Calculations on the (11-21)[1-100] symmetric tilt grain boundary in hcp Ti (cutoff 520 eV, 36-site bicrystal, shortest transverse dimension 5.1 Å, GBs spaced 13 Å, strained in tension along the normal at 0 K with transverse lattice vectors frozen) with DFT (r2SCAN) (remark: not checked against measurements; a lower structure of the boundary may exist; the cell's two boundaries interact; usually a few % past an instability) yield a theoretical tensile strength (peak normal stress) of 18.7 GPa.

Calculations on the Σ59 (553)[1-10] symmetric tilt grain boundary in fcc Cu (cutoff 450 eV, 50-site bicrystal, shortest transverse dimension 2.5 Å, GBs spaced 12 Å, strained in tension along the normal at 0 K with transverse lattice vectors frozen) with DFT (r2SCAN) (remark: not checked against measurements; a rearranged structure's, as it gave way in part first, so it may depend much on the loading steps; usually a few % past an instability) yield a theoretical tensile strength (peak normal stress) of 12.5 GPa.

Calculations on an ordered alloy with magnesium at a site fraction x = 1/16 on the ruthenium sublattice of Ru in P63/mmc, no. 194 (neutral Ru15Mg supercell, space group P-6m2, uniaxial tension along [0001], all other stress components relaxed) with RPBE (remark: not checked against measurements; earlier instabilities weren't tested; the pure host has one before its peak) yield an ideal tensile strength (first maximum of the true stress) of 27.7 GPa, an engineering tensile strain at peak stress of 15 % and a solute-induced relative change in the host's ideal strength in tension of -30.3 %.

With DFT (r2SCAN), we obtain for an ordered alloy with Si on 1 of 32 Ge sites in Ge in Fd-3m (neutral Ge31Si cell of symmetry I-43m, in tension along [111], other stresses relaxed) (remark: not checked against measurements; earlier instabilities weren't tested) an ideal tensile strength (first maximum of the true stress) of 14.7 GPa, an engineering tensile strain at peak stress of 17.5 % and a solute-induced relative change in the host's ideal strength in tension of 1.2 %.